harmonic transition-state theory on r²SCAN+rVV10//rev-vdW-DF2 gives HCHO* → HCO* + H* on Ru(10-11) (remark: the same calculation in rev-vdW-DF2 missed its lab check on barriers) a log10 k_fwd (s⁻¹) at 200 °C of 12.7, a log10 k_fwd (s⁻¹) at 300 °C of 12.8, a log10 k_fwd (s⁻¹) at 400 °C of 12.9, a log10 k_b (s⁻¹ per site, unit coverages) at 300 °C of 7.1 and a log10 of the reactive sticking coefficient at 300 °C of 0.0.
harmonic transition-state theory on rev-vdW-DF2 gives the surface step MoO2Cl2* + H* → MoO2Cl* + HCl* on the (111) face of molybdenum (remark: this method missed its lab check on barriers; probably too high; only an estimate, as no saddle converged; a reactant or product has no intact minimum) a log₁₀(k_1/s⁻¹), forward step, per site with θ = 1 for each adsorbed reactant, T = 200 °C of -12.6, a log₁₀(k_1/s⁻¹), forward step, per site with θ = 1 for each adsorbed reactant, T = 300 °C of -7.7 and a log₁₀(k_1/s⁻¹), forward step, per site with θ = 1 for each adsorbed reactant, T = 400 °C of -4.2.